First-principles data

Crystal; Space group; System; Theory; Lowest optical phonon at the zone centre (negative if imaginary) [cm⁻¹]
MgTi2O4; Fd-3m; +2% uniaxial strain along [001]; PET-MAD-S 1.6 (machine-learned potential); 118.1